Simulation summary

Task: estimate the LDA on r2SCAN+rVV10 geometries result for a shorted capacitor of monoclinic (P21/c) Hf0.5Zr0.5O2 (001) between RuAl(110) electrodes (8 cation planes thick, ordered alloy, clamped to the polar phase's lattice, twofold axis a along the polar phase's long axis, CsCl-type RuAl strained to fit the film, abrupt single-domain model) (remark: not checked against measurements).
Answer: energy relative to the same capacitor with the film in the polar phase -23 meV per formula unit and contribution of both interfaces and the field to the energy difference from the polar capacitor 0.17 J/m^2